DFT results

| Formula | Symmetry | System | Functional | Mean lattice thermal conductivity with one isotope of each element at 300 K by the Boltzmann equation in r2SCAN [W/(m K)] | Share of the heat-carrying phonons' scattering that is by four-phonon collisions at 300 K by the Boltzmann equation in r2SCAN [%] | Free path beyond which half of the heat is carried at 300 K by the Boltzmann equation in r2SCAN [nm] |
|---|---|---|---|---|---|---|
| Be7Ag2Te8 | P-4m2 | temperature: 300 | r2SCAN+rVV10 | 2.81 | 13.9 | 14.0 |